Compound	Symmetry	System	Functional	Remark	Result
gaseous SeMe(tBu)	-	name: (tert-butyl)(methyl)selenium	r2SCAN-D4//ωB97X-D3(BJ)	not checked against measurements	first adiabatic ionization energy 7.80 eV
amorphous indium-zinc oxide (1:1 In:Zn)	-	O atom (bonded to 2 In and 2 Zn; 2.70 Å from the defect) (the higher in shift of 2 such) at an O vacancy with one H 4.6 Å away (charge -1; as H on metal; the missing O was bonded to 3 In and 1 Zn; the metals nearest to the vacant site are In at 1.7 Å, In at 2.3 Å, In at 2.5 Å, In at 2.5 Å and Zn at 3.5 Å)	r²SCAN	not checked against measurements; a learned potential made the glass; it may ionize in a larger cell; metals trap two of the electrons, and in HSE06 such forms are almost never as stable as charge +1; without the cell's charged background, about 0.2 eV higher per unit of positive charge; with the core hole its sign may differ	ΔEB(O 1s, initial state) with respect to the pristine-film O average 0.02 eV; initial-state oxygen 1s core-electron binding energy minus that of the same atom without the defect -0.08 eV
hydroxylated monoclinic HfO2(-111), with 2.3 terminal OH and 2.3 bridging OH per nm²	-	band of the rock of CH3 bonded to In (the higher in wavenumber of 2 such; 2 modes per cell) at the reacting site after the step O-H* + InMe3 → O-InMe2* + CH4, 1.3 nm² cell	rev-vdW-DF2	such values missed their lab check in r2SCAN+rVV10; the product may have lower forms	intensity-weighted mean harmonic frequency 709 1/cm
rhombohedral perovskite LAO	-	tungsten interstitial defect (Wᵢ), chemical potentials referenced to the elemental phases	r2SCAN with HSE06 band edges	a lower state may be missing; an unsure finite-size correction; the guest may have taken a host atom's site; not checked against measurements	defect formation enthalpy with the Fermi energy at midgap 8.81 eV; most stable charge state with the Fermi level at midgap 5 e
adsorbed AlHCl on the Al/Cu-terminated (001) facet of the η2 phase of CuAl (lattice parameters a > c > b)	-	-	RPBE//rev-vdW-DF2	the same calculation in rev-vdW-DF2 missed its lab check	formation energy with respect to solid Al and gas-phase HCl -1.57 eV
single Sn adatom at a close-packed step on vicinal Rh(100)	-	-	transition-state theory on PBEsol	the same calculation in r2SCAN+rVV10 missed its lab check on barriers	intralayer hop rate per path on the terrace, 25 °C 0.35 s⁻¹; intralayer hop rate per path on the terrace, 100 °C 140 s⁻¹; intralayer hop rate per path on the terrace, 250 °C 120000 s⁻¹; intralayer hop rate per path on the terrace, 400 °C 5.4e+06 s⁻¹
gaseous MnOCl	-	name: chlorooxomanganese	G0W0@ωB97X-D3(BJ)//ωB97X-D3(BJ)	not checked against measurements; spin-contaminated	EB of occupied level 1 (numbered from the HOMO, degenerate levels grouped) 10.7 eV; EB of occupied level 2 (numbered from the HOMO, degenerate levels grouped) 11.2 eV; EB of occupied level 3 (numbered from the HOMO, degenerate levels grouped) 11.5 eV; EB of occupied level 4 (numbered from the HOMO, degenerate levels grouped) 11.8 eV; EB of occupied level 5 (numbered from the HOMO, degenerate levels grouped) 12.0 eV; EB of occupied level 6 (numbered from the HOMO, degenerate levels grouped) 12.4 eV
F diffusion along the (20-21)[1-210] symmetric tilt grain boundary in hcp Ru	-	-	r²SCAN	this method missed its lab check	Q = E_f + Em along [12̄10] (E_f = 0 if no defect must form) 2.01 eV; Q = E_f + Em along [101̄4̄] (E_f = 0 if no defect must form) 3.64 eV; activation energy in the easiest direction minus the bulk value 0.08 eV; Qgb,min − Q_bulk + E_seg -1.58 eV
wurtzite aluminum nitride	-	yttrium replacing aluminum next to boron replacing aluminum (YAl–BAl), most stable configuration of each charge state	HSE	not checked against measurements	lowest eigenvalue of the elastic dipole tensor in charge state 0 (positive for lattice expansion) -0.9 eV; intermediate eigenvalue of the elastic dipole tensor in charge state 0 (positive for lattice expansion) 4.7 eV; largest principal value of the elastic dipole tensor in charge state 0 (positive for lattice expansion) 20.0 eV
polar orthorhombic (Pca21) HfO2 with Sn on 6.25% of the cation sites	-	(001) film at -2% biaxial strain, one quasi-random Hf30Sn2O64 cell, uniform polarization reversal with oxygen crossing the cation planes, through Pbcm	r²SCAN	not checked against measurements	switching barrier Eb 156.0 meV per formula unit; ΔE between final and initial polarization states, E_final − E_initial, with dopants kept on their original sites 0.2 meV per formula unit; c-axis spontaneous polarization, half the polarization change on switching 68.9 μC/cm2
monoclinic zirconium dioxide	No. 14	gallium replacing zirconium next to gallium replacing zirconium (GaZr–GaZr), charge -1, spin 1/2, about C1 symmetry, nucleus: O with 1 Ga at 1.98 Å and 1 Zr at 2.20 Å, with the most spin	DD-PBE0 on HSE06 geometries	this charge is never the stable one	isotropic part of the ¹⁷O hyperfine tensor -46.0 MHz; anisotropic ¹⁷O hyperfine coupling constant b (A∥ = a + 2b) -120 MHz; ¹⁷O quadrupole coupling constant -13.4 MHz; Voronoi spin population of the atom 0.794 electrons
TiSi₂ (titanium disilicide)	No. 70	unsupported (001) film with a thickness of 1.07 nm, made, 5-atomic-layer slab with an ordered overlayer of 5.1 Cl atoms per nm² adsorbed on its upper surface, axes chosen so that a < b < c	r²SCAN	this method missed its lab check on elements' work functions	mean work function φ (upper and lower surfaces) 4.65 eV
tetragonal (P42/nmc) ZrO₂ co-doped with 3.12 at.% Y and 3.12 at.% V (cation basis)	-	fully relaxed Zr₃₀YVO₆₄ supercell, one special quasi-random structure	DFT-LDA	the same calculation in r2SCAN+rVV10 missed its lab check	ΔE vs. Pca2_1 -22.1 meV per formula unit
a single Mn adatom on W(211)	-	-	transition-state theory on r2SCAN+rVV10 with PBEsol's prefactor	this method missed its lab check on barriers; the slab's magnetism may be an artefact	hopping rate per path in the second easiest direction at 25 °C 4.2e-11 s⁻¹; hopping rate per path in the second easiest direction at 100 °C 1.8e-06 s⁻¹; hopping rate per path in the second easiest direction at 250 °C 0.33 s⁻¹; hopping rate per path in the second easiest direction at 400 °C 280 s⁻¹
Ta4N5	I4/m	dissolved Ir, rich limits set by the pure elements or spontaneous vacancies, ignoring other compounds	PBEsol on r2SCAN geometries	not checked against measurements	activation energy for interstitial diffusion at equilibrium under Ta-rich conditions, referenced to the most stable site 7.13 eV; activation energy for interstitial diffusion at equilibrium under N-rich conditions, referenced to the most stable site 6.07 eV
bare molybdenum (110) substrate	-	band of the antisymmetric deformation of CH3 bonded to N (the lower in wavenumber of 2 such; 2 modes per cell) at the reacting site before the step NMe2* → MeN=CH2* + H* (earlier: NMe2 is adsorbed alone), slab model with a cell area of 1.1 nm²	GGA-PBEsol	such values missed their lab check in r2SCAN+rVV10	intensity-weighted mean harmonic frequency 1299 1/cm
AlClI₃(ads) → AlClI₂(ads) + I(ads) on Al/Cu-terminated θ-CuAl₂(101)	-	-	rev-vdW-DF2	this method puts whole depositions too far uphill	ΔEr (each adsorbed species calculated separately) -0.83 eV
amorphous indium-gallium oxide (2:1 In:Ga)	-	O atom (bonded to 3 In and 1 Ga; to 2 In and 1 Ga without the defect; 2.87 Å from the defect) at an O vacancy holding one H (charge -1; as H on metal; the missing O was bonded to 2 In and 1 Ga; nearest metals In at 1.6 Å, Ga at 1.8 Å, In at 2.2 Å, In at 3.5 Å and In at 3.5 Å)	r²SCAN	such values missed their lab check; a learned potential made the glass; it may ionize in a larger cell; metals trap two of the electrons, and in HSE06 such forms are almost never as stable as charge +1	NQCC C_Q for ¹⁷O -4.33 MHz; electric field gradient asymmetry parameter 0.67
AlCl₃* + NiCl₂* -> AlCl₄* + NiCl* on Al-terminated Ni₂Al₃ (101̄1)	-	-	r2SCAN+rVV10//rev-vdW-DF2	the same calculation in rev-vdW-DF2 missed its lab check	barrier height from the separately adsorbed reactants 1.23 eV
lone Cu adatom on 1.5% biaxially compressed Al(111)	-	-	transition-state theory on RPBE with r2SCAN+rVV10's prefactor	not checked against measurements; only a scale, as the barrier is under 3 kT	site-to-site jump frequency per path along the easiest direction at 25 °C 4.5e+11 s⁻¹; site-to-site jump frequency per path along the easiest direction at 100 °C 6.2e+11 s⁻¹; site-to-site jump frequency per path along the easiest direction at 250 °C 9e+11 s⁻¹; site-to-site jump frequency per path along the easiest direction at 400 °C 1.1e+12 s⁻¹
bixbyite indium(III) oxide	-	silicon replacing indium next to molybdenum replacing indium (SiIn–MoIn), charge +2, spin 1, on the In site with 6 O at a mean 2.19 Å and the In site with 6 O at a mean 2.19 Å, about C1 symmetry	PBEsol on HSE06 geometries	-	combined contribution of all indium atoms to the net spin magnetisation 0.24 electrons; combined contribution of all molybdenum atoms to the net spin magnetisation 1.17 electrons; combined contribution of all oxygen atoms to the net spin magnetisation 0.58 electrons; combined contribution of all silicon atoms to the net spin magnetisation 0.00 electrons
the aqueous half-reaction [WO2F4]²⁻ + H⁺ + e⁻ ⇌ [WOF4(OH)]²⁻	-	-	r2SCAN-D4/SMD//B3LYP-D4 with no outer waters	the same calculation in ωB97M-V/SMD missed its lab check; the method's mean absolute error on like measurements is 0.26 V	standard electrode potential relative to the standard hydrogen electrode (SHE) -0.84 V
reaction Ru(Me-amd)(CO)2* → Ru(Me-amd)(CO)* + CO* on Al/Ru-terminated RuAl(110)	-	Me-amd: N,N'-dimethylacetamidinate	r2SCAN+rVV10//rev-vdW-DF2	the same calculation in rev-vdW-DF2 missed its lab check; an earlier saddle may be higher; the slab's lower magnetic state isn't used	forward activation barrier from the adsorbed reactant 0.21 eV
MoN	Pnma	Fe migration by the interstitial mechanism, axes b < c < a	r²SCAN	-	Bader charge on Fe at the saddle point 0.53 e; m_Fe at the TS 1.21 μ_B; transition-state relaxation volume 17.5 Å³; nearest iron-nitrogen distance at the transition state 1.82 angstrom; nearest iron-molybdenum distance at the transition state 1.97 angstrom
short-circuited Pt(111)/wurtzite Al₀.₆₇Sc₀.₃₃N(0001)/Pt(111) capacitor	-	8 cation planes thick, ordered alloy with zigzag chains of the rarer cation, fcc Pt strained to fit the film, abrupt single-domain model, with Ga in place of all the outermost cations at its top interface, at the top electrode	PBEsol on r2SCAN+rVV10 geometries	the same calculation in r2SCAN+rVV10 missed its lab check; includes any change in the interface's bonding	n-type Schottky barrier for P away from the electrode relative to P toward it -0.59 eV
ZrSi₂ (zirconium disilicide)	No. 63	cobalt interstitial defect (Coᵢ)	PBEsol on r2SCAN geometries	not checked against measurements	E_sol(Co) vs. bulk Co -1.43 eV
free-OH-terminated a-SiO₂, reconstructed, then dosed with HCl at 2.8 nm⁻²	-	recoil ejection of H from the surface, kick along the outward normal to the H atom and not to its ligands, which has 1 H-Cl bond to the surface or its ligands and lies 0.90 Å below the highest atom, 1.45 nm² cell at 0 K	r2SCAN molecular dynamics	not checked against measurements; may be off, as the trajectory didn't conserve energy well; a learned potential made the glass; from the kinematics of one elastic head-on hit from behind, so not a sputtering threshold	He ion energy at which the maximum energy transfer equals the threshold recoil energy 7.48 eV; Ne ion energy at which the maximum energy transfer equals the threshold recoil energy 26.5 eV; Ar ion energy at which the maximum energy transfer equals the threshold recoil energy 50.1 eV; Kr ion energy at which the maximum energy transfer equals the threshold recoil energy 102 eV; Xe ion energy at which the maximum energy transfer equals the threshold recoil energy 159 eV; electron energy Ee required to produce the threshold recoil in a head-on elastic collision 2.21 keV
bare TiN(100)	-	C atom (in C4H10N; bonded to 3 H and C; one of 3 alike) of the adsorbed product of the step SiH2(NHtBu)2 → SiH2(NHtBu)* + NHtBu*, coverage 0.86 per nm²	r2SCAN ΔSCF on r2SCAN+rVV10 geometries	not checked against measurements; the program warned about the relaxation's electronic state; the product may have lower forms	initial-state part of the C 1s shift (relative to C bonded to 3 H and C in gaseous SiH2(NHtBu)2, after adding the adsorbate-free surface's work function) 0.18 eV
amorphous In-Ga-Zn oxide (In:Ga:Zn = 1:1:2)	-	Ga atom (bonded to 4 O; 3.18 Å from the defect) at interstitial H (charge +1; as a hydroxyl; nearest metals Zn at 2.3 Å, Zn at 2.4 Å, Ga at 2.8 Å, Zn at 3.1 Å and Ga at 3.2 Å)	LAK on r2SCAN geometries	such values missed their lab check; a learned potential made the glass	C_Q(⁷¹Ga) 20.0 MHz
F on IrSi(011) (b < a < c), Si-terminated and precovered with 5.1 Cl adatoms/nm²	-	periodic surface cell of 1.57 square nanometres	rev-vdW-DF2	-	net Bader charge of the adsorbate -0.85 e; adsorbate-induced work function change 0.06 eV; highest harmonic vibrational frequency of the adsorbate 645 1/cm
Si₂N₂O (disilicon dinitride oxide)	No. 36	scandium replacing silicon (ScSi), charge 0, spin 1/2, about C1 symmetry, nucleus: O with 2 Si at 1.61 to 1.64 Å, 2.64 Å from the atom with the most spin	HSE	-	p-orbital spin population in the atom's PAW sphere 0.022 electrons
m-phase ZrO₂ (P21/c), Mg dopant at 3.12% of cation sites, O vacancies at 1.56% (charge-compensating) and 3.12% (uncompensated) of O sites	-	fully relaxed Zr₃₁MgO₆₁ supercell, one special quasi-random structure	r2SCAN+rVV10	not checked against measurements	orientationally averaged static dielectric constant, clamped cell 19.6; mean electronic dielectric constant 5.40; minimum principal value of the static relative permittivity tensor at fixed strain 16.5; middle eigenvalue of the static dielectric tensor at fixed strain 20.5; ε_max^S (static, largest principal value) 21.7